## monoclinic Ga2S3 (Cc, No. 9), (001) plane strained biaxially by +2.4%, remaining dimensions unchanged
SevenNet-0 (machine-learned potential) results
strain energy per atom: 4.066 meV atom⁻¹
average of the two in-plane principal stresses (tension taken as positive): 1.126 GPa

## Mg2Al2S3Te2 (P-3m1, No. 164), (0001) plane strained biaxially by -2.4%, remaining dimensions unchanged
rVV10 results
strain energy per atom: 10.77 meV atom⁻¹
average of the two in-plane principal stresses (tension taken as positive): -3.075 GPa

## zinc-blende SiGe (F-43m), +1% uniaxial strain along [110]
rSCAN results
strain energy per atom: 1.042 meV atom⁻¹
uniaxial normal stress (compression negative): 1.553 GPa

## BaCaBi2O4I2 (Amm2, No. 38), +3% biaxial strain parallel to (001)
PBEsol results
strain energy per atom: 13.33 meV atom⁻¹
average of the two in-plane principal stresses (tension taken as positive): 3.040 GPa

## ZrGeO4 (Cmmm), -0.75% biaxial strain in the (010) plane
PBEsol results
strain energy per atom: 2.667 meV atom⁻¹
average of the two in-plane principal stresses (tension taken as positive): -5.064 GPa

## monoclinic Ba2BiSbO6, ε_[100] = +1%, uniaxial
r2SCAN results
strain energy per atom: 0.828 meV atom⁻¹
uniaxial normal stress (compression negative): 1.670 GPa

## Hg4Zn2S3Se3 (P3m1), -1.5% biaxial strain in the (0001) plane
Stillinger-Weber (force field) results
strain energy per atom: 3.989 meV atom⁻¹
average of the two in-plane principal stresses (tension taken as positive): -1.709 GPa

## BeZn3Se4 (Pm, No. 6), +0.8% biaxial strain parallel to (010)
SevenNet-l3i5 (machine-learned potential) results
strain energy per atom: 0.956 meV atom⁻¹
average of the two in-plane principal stresses (tension taken as positive): 0.863 GPa